First-principles data

PBEsol run on (001)-oriented rutile CrO2 surface, slab thickness = 7.2 Å finished: density of states within about 0.2 eV of the Fermi level = 0.169 states/eV per atom, largest spin moment on one atom = 2.608 μB
PBEsol run on (010)-oriented TiTaAl4 surface (Amm2), slab thickness = 7.8 Å finished: density of states within about 0.2 eV of the Fermi level = 0.507 states/eV per atom
PBEsol run on (110)-oriented bcc Fe surface, slab thickness = 13.8 Å finished: density of states within about 0.2 eV of the Fermi level = 1.047 states/eV per atom, spin polarisation near the Fermi level = 25.48 %, largest spin moment on one atom = 2.438 μB
rVV10 run on WTe2 (Pmn2_1), 2D form, 2-layer slab finished: density of states within about 0.2 eV of the Fermi level = 0.194 states/eV per atom
PBEsol run on In3NAs2 (P3m1) finished: density of states within about 0.2 eV of the Fermi level = 0.132 states/eV per atom
PBEsol run on (10-10)-oriented AuCuSn2 surface (P-3m1), slab thickness = 11.0 Å (remark: doubtful) finished: density of states within about 0.2 eV of the Fermi level = 0.438 states/eV per atom
PBE run on Co, (110) film, about 8 Å thick finished: density of states within about 0.2 eV of the Fermi level = 1.111 states/eV per atom, spin polarisation near the Fermi level = -73.53 %, largest spin moment on one atom = 1.868 μB
PBE run on hcp Ru (P63/mmc), (10-10) surface, 14.1 Å film finished: density of states within about 0.2 eV of the Fermi level = 1.282 states/eV per atom
revPBE run on NiSi2, (111) surface slab, thickness: approx. 12 Å finished: density of states within about 0.2 eV of the Fermi level = 0.302 states/eV per atom
PBE run on (100)-oriented VWC surface (Pmn2_1), slab thickness = 5.9 Å finished: density of states within about 0.2 eV of the Fermi level = 0.902 states/eV per atom
PBE run on Hf2CN (C2/m), (100) surface, 14.6 Å film finished: density of states within about 0.2 eV of the Fermi level = 0.253 states/eV per atom
PBE+D3(BJ) run on hcp Zn (P63/mmc), (0001) surface, 9.8 Å film finished: density of states within about 0.2 eV of the Fermi level = 0.206 states/eV per atom
PBE run on MnFe6 (C2/m) finished: density of states within about 0.2 eV of the Fermi level = 0.993 states/eV per atom, spin polarisation near the Fermi level = 48.35 %, largest spin moment on one atom = 2.267 μB
PW91 run on Li, (0001) surface slab, thickness: approx. 10 Å finished: density of states within about 0.2 eV of the Fermi level = 0.515 states/eV per atom
PBEsol run on CrTiHfN3 (Imm2) finished: density of states within about 0.2 eV of the Fermi level = 0.355 states/eV per atom, spin polarisation near the Fermi level = -17.42 %, largest spin moment on one atom = 2.127 μB
PBE run on NiRu (P4/mmm) finished: density of states within about 0.2 eV of the Fermi level = 1.311 states/eV per atom, mean Fermi velocity = 3.897 10⁵ m/s
PBE run on Y2BiO2 (I4/mmm) finished: density of states within about 0.2 eV of the Fermi level = 0.125 states/eV per atom
PBEsol run on Au4Cu (R-3m), (10-11) surface, 5.0 Å film finished: density of states within about 0.2 eV of the Fermi level = 0.319 states/eV per atom
PBE run on D023 TiAl3 (I4/mmm), (100) surface, 3.9 Å film finished: density of states within about 0.2 eV of the Fermi level = 0.935 states/eV per atom
SCAN run on AlB2, (11-20) surface slab, thickness: approx. 8 Å finished: density of states within about 0.2 eV of the Fermi level = 0.167 states/eV per atom
PBEsol run on ScTaC2 (R-3m), (11-20) surface, 7.9 Å film finished: density of states within about 0.2 eV of the Fermi level = 0.346 states/eV per atom
PBE+D3 run on InGaNAs (P3m1) finished: density of states within about 0.2 eV of the Fermi level = 0.293 states/eV per atom
PW91 run on TiB (Pnma) finished: density of states within about 0.2 eV of the Fermi level = 0.503 states/eV per atom
PBEsol run on (11-20)-oriented LuHf2Zr surface (P-6m2), slab thickness = 6.4 Å finished: density of states within about 0.2 eV of the Fermi level = 1.227 states/eV per atom